Calculated properties

| Compound | Space group | Case | Theory | Remark | DMFT plasma frequency from the optical conductivity below 0.5 eV [eV] |
|---|---|---|---|---|---|
| TbCoB | P4/nmm, #129 | - | r2SCAN+DMFT at 600 K with a fixed double counting, paramagnetic, from the conductivity under 0.5 eV | - | 3.95 |
| YMn4Ga4Al4 | I4/mmm, #139 | double counting: fixed, kelvin: 600, wavelength: 633 | r2SCAN+DMFT at 600 K with a fixed double counting, paramagnetic, from the conductivity under 0.5 eV | - | 3.78 |
| Sc2Fe3Si | P63/mmc | double counting: fixed, bands: r2scan, kelvin: 600, wavelength: 5000 | r2SCAN+DMFT at 600 K with a fixed double counting, paramagnetic, from the conductivity under 0.5 eV | - | 3.90 |
| ZrFe6Ge4 | R-3m, #166 | - | r2SCAN+DMFT at 600 K with a fixed double counting, paramagnetic, from the conductivity under 0.5 eV | - | 3.93 |
| In3VO6 | Ia-3 | double counting: following, bands: r2scan, kelvin: 600, wavelength: 633 | r2SCAN+DMFT at 600 K with no U on the anions, paramagnetic, from the conductivity under 0.5 eV | as a metal, which may be false | 0.43 |
| MnCo3Si4 | R3 | double counting: fixed, bands: pbesol, kelvin: 600, wavelength: 5000 | PBEsol+DMFT at 600 K with a fixed double counting, paramagnetic, from the conductivity under 0.5 eV | - | 2.75 |
| Mn4Fe2Ga3 | P-3m1, #164 | - | r2SCAN+DMFT at 600 K with a fixed double counting, paramagnetic, from the conductivity under 0.5 eV | - | 3.53 |
| L21 Co2FeSi | - | - | r2SCAN+DMFT at 600 K with a fixed double counting, paramagnetic, from the conductivity under 0.5 eV | - | 3.60 |
| Co2ZrO6 | P-31m, #162 | double counting: following, bands: pbesol, kelvin: 600, wavelength: 5000 | PBEsol+DMFT at 600 K with no U on the anions, paramagnetic, from the conductivity under 0.5 eV | - | 2.40 |
| AlTi4N3 | P63/mmc, #194 | double counting: following, bands: r2scan, kelvin: 600, wavelength: 5000 | r2SCAN+DMFT at 600 K with no U on the anions, paramagnetic, from the conductivity under 0.5 eV | - | 3.06 |
| MnOs | P-6m2, #187 | double counting: fixed, bands: r2scan, kelvin: 600, wavelength: 5000 | r2SCAN+DMFT at 600 K with a fixed double counting, paramagnetic, from the conductivity under 0.5 eV | - | 6.00 |
| NdFe6Ga6 | Immm, #71 | - | r2SCAN+DMFT at 600 K with a fixed double counting, paramagnetic, from the conductivity under 0.5 eV | - | 3.84 |
| Ti3CO2 | Fddd | - | r2SCAN+DMFT at 600 K with no U on the anions, paramagnetic, from the conductivity under 0.5 eV | - | 4.34 |
| Mn2Ge | P63/mmc | - | r2SCAN+DMFT at 600 K with a fixed double counting, paramagnetic, from the conductivity under 0.5 eV | - | 3.47 |
| Sc2AlTi2N3 | P63/mmc, #194 | double counting: following, bands: r2scan, kelvin: 600, wavelength: 633 | r2SCAN+DMFT at 600 K with no U on the anions, paramagnetic, from the conductivity under 0.5 eV | - | 3.26 |
| LiTi3N4 | Cmmm | double counting: following, bands: pbesol, kelvin: 600, wavelength: 5000 | PBEsol+DMFT at 600 K with no U on the anions, paramagnetic, from the conductivity under 0.5 eV | - | 4.20 |
| Zr5CoSb3 | P63/mcm, #193 | - | r2SCAN+DMFT at 600 K with no U on the anions and a fixed double counting, paramagnetic, from the conductivity under 0.5 eV | - | 3.95 |